DFT results

| formula | symmetry | system | functional | energy difference ΔE with respect to the unstrained lattice [meV/atom] | mean in-plane normal stress in the tension-positive convention [GPa] |
|---|---|---|---|---|---|
| Si4C3Ge | P-43m | +3% biaxial strain in the (001) plane | PBEsol+D3(BJ) | 18.90 | 8.251 |